Calculated properties

InF3 (01-12), reaction In(HCOO)2* + F* + HCOOH(g) → In(HCOO)3* + HF(g) at a top In atom (originally bonded to 6 F), simulation cell with a 1.17 nm² cross-section parallel to the surface by HSE06-D3(BJ)//r²SCAN+rVV10 (remark: not checked against measurements; a state may be metastable) -> reaction energy of ligand uptake 0.11 eV
amorphous HfO2 with 6.7 OH per nm², reaction HfCl4 → HfCl3* + Cl* at a full inhibitor layer of butanethiol (bound by BuSH + OH* → C4H9S* + H2O; 3.3 per nm²), 1.19 nm² cell, gas at 10 Pa by transition-state theory on rev-vdW-DF2//r²SCAN+rVV10 (remark: not checked against measurements; an unconfirmed saddle; one patch of a glass that a learned potential made; the product can fall back, so it assumes a further step that takes 1 s; with estimated vibrations) -> lg(r_net / s⁻¹) per site, competing pathways excluded, T = 150 °C -8.6, lg(r_net / s⁻¹) per site, competing pathways excluded, T = 250 °C -9.1, lg(r_net / s⁻¹) per site, competing pathways excluded, T = 350 °C -9.8
cleavage of bromine from surface-bound SiBr3Cl, with SiBr2Cl and Br both staying adsorbed, on tetragonal WSi2(112) terminated by silicon by harmonic transition-state theory on rev-vdW-DF2 (remark: this method missed its lab check on barriers) -> log10 kf(200 °C) in s⁻¹ 9.0, log10 kf(300 °C) in s⁻¹ 9.6, log10 kf(400 °C) in s⁻¹ 10.1, log10 of the reverse reaction rate per site in s⁻¹ at unit coverages and 300 °C -5.1, log10 of the reactive sticking coefficient at 300 °C -3.2
a-InGaZnO4 (low density, 5.53 g/cc), O atom (bonded to 2 In and 2 Zn; 3.62 Å from the defect) at an O vacancy holding one H (charge -1; as H on metal; the missing O was bonded to 1 Ga and 2 Zn; nearest metals Ga at 1.6 Å, Zn at 2.4 Å, Zn at 2.8 Å, Zn at 3.3 Å and Ga at 3.3 Å) by LAK on r²SCAN geometries (remark: such values missed their lab check; a learned potential made the glass; metals trap two of the electrons, and in HSE06 such forms are almost never as stable as charge +1) -> ¹⁷O quadrupolar coupling constant C_Q 0.97 MHz
graphite(0001) slab, one impact of a neutral 5 eV Ar atom, projectile launched 60° from the normal, aimed to miss one top-layer carbon atom by 1.74 Å and another by 1.03 Å, 0 K substrate, depths taken from the highest host atom, negative above it by r²SCAN molecular dynamics (remark: the total energy wasn't well conserved; one trajectory, not a mean) -> slab KE at t = 1.3 fs 0.00 eV, slab KE at t = 15.6 fs 0.01 eV, slab KE at t = 28.6 fs 0.02 eV, slab KE at t = 41.6 fs 0.07 eV, slab KE at t = 57.2 fs 0.30 eV, slab KE at t = 72.8 fs 0.47 eV
cubic boron nitride (BN) [F-43m], Be_B by DD-RSH-CAM (remark: this method missed its lab check) -> (0/-) acceptor level above the valence band 0.61 eV, (0/-) acceptor level below the conduction band 5.94 eV; vs experiment: BN (cubic (zincblende), F-43m): defect level above the valence band 0.23 eV (single crystal, for Be, acceptor, activation energy from electrical properties); BN (cubic, F-43m): defect level above the valence band 0.23 eV (for Be, acceptor, activation energy)
bare monoclinic ZrO2(001) by HSE06//r²SCAN+rVV10 (remark: the surface is metastable, as it has a lower form; a thin slab's edges, which may be those of its other face) -> VBM vs. vacuum -8.05 eV, E_CBM (vs. vacuum) -2.99 eV
HfO2 on the Ga-terminated GaAs(001) surface, Hf atom (bonded to 7 O at 2.02 to 2.47 Å; 6.1 Å into the amorphous HfO2 from the interface) in a stack by HSE06 (remark: one small model of the interface) -> ground-state Hf partial charge from intrinsic atomic orbitals 1.58 e